Computed values

Within harmonic transition-state theory on optB88-vdW//rev-vdW-DF2, the SiH₄* + I* → SiH₃* + HI* step on the (110) facet of tetragonal-phase MoSi₂ with Mo/Si termination (remark: the same calculation in rev-vdW-DF2 missed its lab check on barriers) is found to have a log10(kf/s⁻¹) at 200 °C, per site at unit coverages of -4.1, a log10(kf/s⁻¹) at 300 °C, per site at unit coverages of -1.2, a log10(kf/s⁻¹) at 400 °C, per site at unit coverages of 0.9 and a lg(k_rev/s⁻¹) at 300 °C, site-normalised, unit coverages of 9.1. Within r²SCAN on HSE06 geometries, La on Al's site next to La on Al's site in alpha-Al2O3 (R-3c) (charge -1, spin 1/2, about C1 symmetry, nucleus: O with 3 Al at 1.79 to 1.98 Å and 1 La at 2.20 Å, 2.2 Å from the atom with the most spin) is found to have a nuclear quadrupole coupling constant of ¹⁷O of 3.75 MHz and a ∫(ρ↑ − ρ↓) dV over the atom's Voronoi cell of 0.087 electrons. Within rev-vdW-DF2, adsorbed SiH₂Cl on Si-terminated Mo₃Si(110) carrying 7.4 pre-adsorbed Br per nm² (periodic surface cell of 1.35 square nanometres) is found to have a nearest-neighbor distance from adsorbate Si to surface Si of 2.49 angstrom, a shortest adsorbate-to-substrate Si–Mo bond distance of 2.53 angstrom, a shortest adsorbate-to-substrate H–Mo bond distance of 1.83 angstrom, a longest intra-adsorbate Si-H bond length of 1.65 angstrom and a Si–Cl bond length in the adsorbate of 2.05 angstrom. FE Hf₀.₅Zr₀.₅O₂(111) (Pca2_1) between (111)-oriented platinum plates with no voltage across them (6 cation planes thick, ordered alloy, fcc Pt strained to fit the film, abrupt single-domain model, polarization counted from cubic fluorite, with Si in place of all the outermost cations at its top interface, polarized toward the top interface) was studied in r²SCAN+rVV10 (remark: not checked against measurements; an electrode reconstructed), where its out-of-plane polarization at the film center normalized to the bulk value equals 86 %. Within r²SCAN, an O atom (bonded to 2 In, 1 Ga and 1 Zn; 3.51 Å from the defect) at an O vacancy (charge 0; the missing O was bonded to 2 In and 2 Zn; nearest metals Zn at 1.5 Å, In at 1.9 Å, In at 2.3 Å, Zn at 2.3 Å and Zn at 3.5 Å) in amorphous oxide with a metal composition of In:Ga:Zn = 3:1:1 (remark: such values missed their lab check; a learned potential made the glass; it may ionize in a larger cell) is found to have a NQCC C_Q for ¹⁷O of -1.31 MHz and an asymmetry parameter η of the electric field gradient tensor of 0.50. Within optB88-vdW//rev-vdW-DF2, NH₂NH/Rh(211) with 1.7 acac nm⁻² preadsorbed (1.78 nm² cell, acac: acetylacetonate) (remark: the same calculation in rev-vdW-DF2 missed its lab check on clean surfaces; the clean surface was searched harder than the layer; the clean surface's cell may differ in width) is found to have a coverage-induced change in adsorption energy from the clean surface (positive if weaker) of 0.17 eV. Within rev-vdW-DF2, a bilayer of ZrSSe (Se-Zr-S from the bottom) on ZrSSe (S-Zr-Se from the bottom) in AbC AcB stacking (site order: bottom to top, uppercase = anion) (remark: not checked against measurements) is found to have a VBM energy with the top-side vacuum level set to zero of -5.890 eV and a conduction band minimum relative to the top vacuum level of -5.337 eV. cubic SiC (F4̄3m, No. 216) (pulled along [100] under a steady isostatic pressure of 8 GPa, otherwise free to deform, stress and strain zeroed after pressurization) was studied in RPBE (remark: not checked against measurements), where its tensile σ_ideal (first true-stress peak) equals 98.2 GPa and its engineering tensile strain at peak stress equals 32.5 %. Within r²SCAN, an O atom (bonded to 2 In and 1 Ga; 2.96 Å from the defect) at an O vacancy with one H 2.7 Å away (charge -1; as H on metal; the missing O was bonded to 1 In, 1 Ga and 1 Zn; the metals nearest to the vacant site are Zn at 1.8 Å, In at 1.8 Å, In at 2.8 Å, In at 2.9 Å and Ga at 3.1 Å) in amorphous In-Ga-Zn oxide (In:Ga:Zn = 4:2:3) (remark: such values missed their lab check; a learned potential made the glass; metals trap two of the electrons, and in HSE06 such forms are almost never as stable as charge +1) is found to have a NQCC C_Q for ¹⁷O of 5.59 MHz and an asymmetry parameter η of the electric field gradient tensor of 0.19. Within r²SCAN, CdS (F-43m) (in tension along [110], other stresses relaxed) is found to have an initial modulus of elasticity of 49 GPa. Within PBE0-D3(BJ) on r²SCAN+rVV10 geometries, the reaction Zn-O + H2S → Zn-SH + H-O of one molecule with one Zn-O bond in amorphous InGaZnO4 (at one 1.97 Å bond picked for a low transition state and for a low product, with the attacked Zn bonded to 4 O, and the leaving O to 2 Zn and 2 In at angles of 84°, 113° and 166° to the bond) (remark: barely checked against measurements; a learned potential made the glass; other bonds change too; probably about 0.2 eV too low, to judge by coupled cluster on molecules; the search is unsure in glasses with a metal; includes the molecule's move from another atom, where it may react more easily; the attacked bond doesn't fully break) is found to have an activation energy relative to the molecule's lowest-energy state next to the bond of 0.19 eV. The reaction Hf(HCOO)3* + F* → Hf vacancy + HfF(HCOO)3(g) at a top Hf atom (originally bonded to 6 F) on amorphous HfOF2 (1.39 nm² cell) was studied in HSE06-D3(BJ)//r²SCAN+rVV10 (remark: not checked against measurements; one site of one small amorphous model), where its energy to desorb the etch product equals 3.86 eV. The complex formed by a P-for-Si substitution and a N-for-O substitution (PSi–NO) in tetragonal ZrSiO₄ (I4₁/amd, No. 141) (charge +1, spin 1/2, about Cs symmetry, nucleus: O with 1 Si at 1.63 Å and 2 Zr at 2.12 to 2.32 Å, 2.82 Å from the atom with the most spin, mean of 2 alike) was studied in r²SCAN on HSE06 geometries, where its ∫(ρ↑ − ρ↓) dV over the atom's Voronoi cell equals 0.026 electrons. The reaction HBr(g) → HBr(surface, split or whole) on tetragonal SrTiO₃(001) (SrO termination), clean at the outset, carrying 2.5 adsorbed HBr per nm² (in-plane supercell area: 1.21 nm2) was studied in rev-vdW-DF2//r²SCAN+rVV10 (remark: not checked against measurements), where its mean reaction energy between zero coverage and this coverage equals -2.34 eV and its coverage-averaged reaction energy, 0.8 nm⁻² → this coverage equals -2.20 eV. An O atom (bonded to 3 In and 1 Zn; 3.00 Å from the defect) at interstitial H (charge -1; as H on metal; nearest metals In at 1.8 Å, In at 1.9 Å, Zn at 2.2 Å, Zn at 3.5 Å and In at 3.5 Å) in amorphous In-Zn-O with In:Zn = 5:1 was studied in r²SCAN (remark: such values missed their lab check; a learned potential made the glass; usually not the lowest form at this charge; the sign means little, as η is near 1), where its NQCC C_Q for ¹⁷O equals 1.42 MHz and its asymmetry parameter η of the electric field gradient tensor equals 0.90. Within r²SCAN, interstitially incorporated V in amorphous Ru₅₀Zr₅₀ (geometry-optimized from the largest cavities, site average) (remark: this method missed its lab check; a learned potential made the glass; some hops end in hardly any well; single hops understate the barrier to diffusion) is found to have an Em of the easiest single hop of 1.18 eV. Within binary-encounter-Bethe (BEB) theory on G0W0 levels//ωB97X-D3(BJ), gaseous CH3CF3 (name: 1,1,1-trifluoroethane) (remark: not checked against measurements) is found to have a total electron ionization cross section at 15 eV of 0.0307 Å², a total electron ionization cross section at 20 eV of 1.02 Å², a total electron ionization cross section at 30 eV of 3.43 Å², a total electron ionization cross section at 50 eV of 6.11 Å², a total electron ionization cross section at 70 eV of 7.21 Å² and a total electron ionization cross section at 100 eV of 7.68 Å². Within rev-vdW-DF2, the reaction HCOOH* → HCO* + OH* on Mo(110) precovered with 5.3 I per nm² (1.12 nm² cell) (remark: not checked against measurements; the layer rearranges into a higher form than its reference, and a lower one may exist) is found to have a reaction energy at infinite separation of the adsorbed species of -1.24 eV. An In atom (bonded to 5 O; to 6 O without the defect; 2.34 Å from the defect) at an O vacancy (charge 0; the missing O was bonded to 2 In, 1 Ga and 1 Zn; nearest metals In at 2.3 Å, In at 2.4 Å, Zn at 2.5 Å, Ga at 3.0 Å and Zn at 3.2 Å) in amorphous oxide with a metal composition of In:Ga:Zn = 2:1:3 was studied in HSE06 on r²SCAN geometries (remark: such values missed their lab check, which had only other elements; a learned potential made the glass), where its ¹¹⁵In NMR quadrupolar coupling parameter C_Q equals -269 MHz. Y dissolved in cubic TiN (Fm3̄m, No. 225) (chemical potentials bounded by the elemental phases or spontaneous vacancy formation, competing compounds not considered) was studied in r²SCAN (remark: this method missed its lab check), where its equilibrium activation energy Q for diffusion via Ti vacancies in the Ti-rich limit, measured from its lowest-energy site equals 5.76 eV and its equilibrium activation energy Q for diffusion via Ti vacancies in the N-rich limit, measured from its lowest-energy site equals 3.55 eV. Within r²SCAN+rVV10//rev-vdW-DF2, the reaction CH3CH2OH* → CH3CH2O* + H* on Ru(0001) precovered with 4.9 C2H5 per nm² (1.02 nm² cell) (remark: the same calculation in rev-vdW-DF2 missed its lab check on clean surfaces' barriers; the layer has a lower arrangement that the search missed; the layer rearranges into a lower form than its reference; the search may have missed a lower arrangement of the layer) is found to have a forward activation barrier from the adsorbed reactant of 0.50 eV, a reverse activation barrier from the separately adsorbed products of 1.04 eV and a ΔΔE_TS (covered − clean, each vs. gas phase) of -0.06 eV. the gas-phase dissociative electron attachment e⁻ + YCl2(NHtBu) → YCl2 + NHtBu⁻ was studied in ωB97M-V//ωB97X-D3(BJ) (remark: not checked against measurements), where its thermodynamic threshold (T = 0 K) equals 3.41 eV. interstitially incorporated Ru in amorphous WO₃ (charge state q = 0, lowest-energy site per supercell, averaged over supercells) was studied in DD-PBE0 on r²SCAN geometries (remark: not checked against measurements; a learned potential made the glass; charge or spin leaves the guest in some cells; the glass settled further in some cells), where its incorporation energy relative to an isolated Ru atom equals -3.39 eV. Within binary-encounter-Bethe (BEB) theory on G0W0 levels//ωB97X-D3(BJ), gaseous SiH3(CH2tBu) (name: (neopentyl)silane) (remark: not checked against measurements) is found to have a total electron ionization cross section at 12 eV of 0.219 Å², a total electron ionization cross section at 15 eV of 2.25 Å², a total electron ionization cross section at 20 eV of 6.84 Å², a total electron ionization cross section at 30 eV of 13.4 Å², a total electron ionization cross section at 50 eV of 18.3 Å² and a total electron ionization cross section at 70 eV of 19.1 Å².